Calculated properties

Al1 As3 Ga2 (space group Imm2), (010) slab, t_film = 6.1 Å
functional: GLLB-SC
calculated E_gap: 1.0 eV

Al3 Co1 Ni4 Si2 (space group Amm2)
functional: PBEsol
calculated E_gap: 0.0 eV

gamma′-Cu3Al, (100) slab, t_film = 4.2 Å
functional: PBEsol
surface formation energy: 1.5 J m⁻²

O2 Sn1 (space group P3221), (0001) slab, t_film = 8.5 Å
functional: PBE
electron affinity χ: 5.8 eV
observed: O2 Sn1 (rutile, P42/mnm): electron affinity = 4.5 eV (approximate, from conduction band minimum versus vacuum)

Ni1 Si1 (space group Pmmn), (001) slab, t_film = 9.4 Å
functional: r2SCAN
work function Φ: 4.6 eV
observed: Ni1 Si1 (Pnma): work function = 4.84 eV (approximate value)

Al4 Cu1 Pt1 (space group P4/mmm), (101) slab, t_film = 6.7 Å
functional: PBE
density of electronic states g(E) within roughly 0.2 eV on either side of the Fermi level: 0.344 states/eV per atom

4H hexagonal Ag, neutral V_Ag (site 2 of 2), 36 atoms per supercell, pure elements as reference
functional: SCC-DFTB (tight binding)
energy of formation: 1.3 eV

Nb1 O4 Sc1 (space group C2/c)
functional: PBE
V/N: 11 Å3/atom

S3 Sn2 Te1 (space group Imm2), (010) slab, t_film = 8.0 Å
functional: PBE
electron affinity χ: 5.2 eV

Zn3SSe2 (space group P3m1), (11-20) surface, 8.0 Å film
functional: PBE
electron affinity χ: 3.8 eV

Cd1 Cr2 S4 (space group I41/amd), Al_Cd, substituted fraction x = 1/4
functional: PBE
remark: doubtful: the moment doesn't fit the electron count, so bands are partly filled on this k-mesh
net spin magnetisation per cell: 24 μB
maximum local spin moment: 2.916 μB

In1 N2 Sc1 (space group C2/m), (100) slab, t_film = 20.6 Å
functional: PBE
ionisation energy: 4.2 eV